AuZn2 (I4/mmm)
functional: PBEsol
ρ_calc: 12.11 g/cm³
nearest-neighbor distance averaged over all atoms: 2.697 angstrom
unit cell dimension a: 3.299 angstrom
unit-cell edge length c: 8.256 angstrom
average Zn-site bond length (14 nearest neighbors): 2.882 angstrom

Mn2Pd (P-3m1)
functional: PBE
remark: not the ground state
ρ_calc: 8.116 g/cm³
nearest-neighbor distance averaged over all atoms: 2.690 angstrom
unit cell dimension a: 2.803 angstrom
unit-cell edge length c: 6.503 angstrom
average Mn-site bond length (12 nearest neighbors): 2.750 angstrom

ScLiS2 (R3m)
functional: PBE
ρ_calc: 2.060 g/cm³
nearest-neighbor distance averaged over all atoms: 2.397 angstrom
unit cell dimension a: 4.097 angstrom
unit-cell edge length c: 19.31 angstrom
average Sc-site bond length (4 nearest neighbors): 2.471 angstrom

Sn5Ge3O8 (P4mm), P4mm order with 17% unlike pairs
functional: rVV10
ρ_calc: 5.618 g/cm³
nearest-neighbor distance averaged over all atoms: 2.203 angstrom
unit cell dimension a: 3.807 angstrom
unit-cell edge length c: 19.16 angstrom

α-SnO (P4/nmm), started as Cmce
functional: PBE+D3(BJ)
ρ_calc: 6.382 g/cm³
nearest-neighbor distance averaged over all atoms: 2.241 angstrom
unit cell dimension a: 3.838 angstrom
unit-cell edge length c: 4.760 angstrom
minimum nearest-neighbour distance for Sn: 2.241 angstrom
experiment: density = 6.45 g/cm³ (given as specific gravity), a = 3.796 Å (litharge type (B10))

Sb2Se (I41/amd)
functional: PBEsol
ρ_calc: 6.385 g/cm³
nearest-neighbor distance averaged over all atoms: 2.847 angstrom
unit cell dimension a: 7.778 angstrom
unit-cell edge length c: 5.546 angstrom
average Sb-site bond length (6 nearest neighbors): 3.002 angstrom

potassium plumbite (Immm)
functional: PBEsol
ρ_calc: 4.701 g/cm³
nearest-neighbor distance averaged over all atoms: 2.523 angstrom
unit cell dimension a: 3.591 angstrom
unit cell dimension b: 5.295 angstrom
unit-cell edge length c: 11.79 angstrom
average Pb-site bond length (4 nearest neighbors): 2.441 angstrom

alpha-titanium sesquioxide
functional: PBEsol
ρ_calc: 4.665 g/cm³
nearest-neighbor distance averaged over all atoms: 2.002 angstrom
unit cell dimension a: 5.050 angstrom
unit-cell edge length c: 13.90 angstrom
average Ti-site bond length (6 nearest neighbors): 2.031 angstrom
experiment: density = 4.59 g/cm³ (corundum type, 298 K), a = 5.15 Å (rhombohedral)